bare Ru(0001) versus amorphous SiO2 with 4.1 OH per nm², initial uptake of (2,4-dimethylpentadienyl)(ethylcyclopentadienyl)ruthenium after the inhibitor trimethoxy(propyl)silane (100 Pa; a full layer wherever it stays), precursor at 10 Pa by transition-state theory on r2SCAN+rVV10 (no better than guessing on published processes) (remark: this method missed its lab check on sticking probabilities; first steps on ideal surfaces, not a film's selectivity; one patch of a glass that a learned potential made; the slab has a lower form; this approach missed its lab check on selectivity; uptake on Ru(0001) may be too high; uptake on SiO2 is rough) → log10 of the ratio of the uptake rate on Ru(0001) to that on SiO2 at 250 °C -7.7, log10 of the ratio of the uptake rate on Ru(0001) to that on SiO2 at 350 °C -7.4